According to rVV10, BiSbSeTe2 (P2/m) (+0.75% uniaxial strain along [010]) has a minimum optical phonon frequency ω_min at the Γ point (imaginary modes negative) of 39.13 cm-1.
According to PET-OMat-S (machine-learned potential), zinc germanium diarsenide (ZnGeAs2) (#33) has a ΔHf of -0.15 eV per atom. Experiment gives ZnGeAs2 (I-42d) a formation enthalpy of -73.2 kJ/mol.
According to SevenNet-0 (machine-learned potential), YZn3Sb3 (#194) has a ΔHf of -0.33 eV per atom.
According to r2SCAN+D3(BJ), In2Sb2S3Te3 (#166) has a density of 5.858 g/cc, a mean nearest-neighbour (NN) spacing of 2.805 Å, a lattice parameter a of 4.001 Å, a unit cell dimension c of 58.39 Å and an average distance from the In site to its 6 nearest neighbors of 2.727 Å.
At the PBEsol level, Sr2AuP (Fm-3m) (remark: without LO-TO splitting) shows a top zone-centre optical mode of 155 cm-1.
According to AM05, MgZrN2 (#141) (ε_biax = -3% in the (001) plane) has a calculated min. direct gap of 0.525 eV.
According to r²SCAN, TiNb2Mo5 (I4/mmm) has a DOS within ~0.2 eV of EF of 0.744 states/eV per atom.
According to r²SCAN, Ca2O2Cl3 (#12) (uniaxial [100] strain of -3%, laterally clamped) has a mean nearest-neighbour (NN) spacing of 2.228 Å.
At the PET-MAD-S 1.6 (machine-learned potential) level, Ga3Al2PAs4 (#160) shows a minimum optical phonon frequency ω_min at the Γ point (imaginary modes negative) of 46.69 cm-1.
According to PET-OMAD-S (machine-learned potential), Ga6NP4As (#156) (remark: without LO-TO splitting) has a top zone-centre optical mode of 566 cm-1.
At the LDA level, NaK2I3 (#164) shows a calculated band gap Eg of 3.45 eV.
According to MS2, Ir2Si (#189) (constrained to the Pt2Si lattice) has a DOS within ~0.2 eV of EF of 1.128 states/eV per atom.
At the HSE03 level, W2MoGeC4 (#156) (ε_biax = +1% in the (11-20) plane) shows a calculated band gap Eg of 0.00 eV.
At the r2SCAN+D3(BJ) level, Ta3Nb3S4 (#38) (remark: doubtful) shows a DOS within ~0.4 eV of EF of 0.467 states/eV per atom.
At the r²SCAN level, MoN2 (P63/mmc) (-2.4% uniaxial strain along [11-20]) shows a lattice parameter a of 2.914 Å, a unit cell dimension c of 7.751 Å, a density of 7.341 g/cc, a mean nearest-neighbour (NN) spacing of 1.611 Å, a shortest N–neighbor distance in the first coordination shell of 1.379 Å and a largest N–ligand distance in the first coordination shell of 1.379 Å.
According to PBEsol, Hf2TiC3 (#139) (constrained to the Hf2ZrC3 lattice) has an intrinsic resistivity at 300 K of 30.1 uOhm cm.